Calculated properties

formula & space group & system & method & result \\
\hline
TlAlO2 & P63/mmc & - & r2SCAN meta-GGA & DOS within ~0.2 eV of EF 0.091 states/eV per atom \\
tetragonal cobalt hafnium silicide Co₂HfSi₂ & I4/mmm, tetragonal & +1% biaxial strain in the (110) plane & WC & DOS within ~0.2 eV of EF 0.501 states/eV per atom \\
tetragonal Zr₂ZnAl intermetallic & P4/mmm, tetragonal & - & DFT (PBEsol) & DOS within ~0.2 eV of EF 0.809 states/eV per atom; ⟨vF⟩ 3.381 10⁵ m/s; shear modulus (VRH average) 45.87 GPa; VRH Young's modulus 120.9 GPa; C11 138.7 GPa; C12 100.7 GPa \\
tetragonal Ti₂V₂GeSi & P4mm, tetragonal & - & OFR2 & DOS within ~0.2 eV of EF 0.566 states/eV per atom \\
tetragonal PdNi₂Al intermetallic & P4/mmm, tetragonal & -1% uniaxial strain along [001] & EAM (force field) & lowest optical-branch frequency at the BZ center (negative for an imaginary mode) 123.7 cm^-1 \\
Y2TeS & P63/mmc & - & DFT (PBEsol) & enthalpy of formation -1.84 eV atom⁻¹ \\
rhombohedral Cd₄Mg₃Se₂Te₅ & R3m, rhombohedral & - & DFT (PBEsol) & V/N 31.9 A^3/atom \\
monoclinic ZnIn₂S₂Se₂ & C2, monoclinic & - & HSE06 hybrid DFT & calculated smallest valence-to-conduction band gap at the same k-point 2.150 eV \\